crystal & case & functional & remark & segregation energy from a substitutional site in bulk Al (negative if bound) [eV] \\
\hline
copper at the Σ5 (310)[001] symmetric tilt grain boundary in fcc aluminum & replacing Al at the grain-boundary plane, solute density 1/1.01 nm⁻² & r2SCAN & this method missed its lab check & -0.33 \\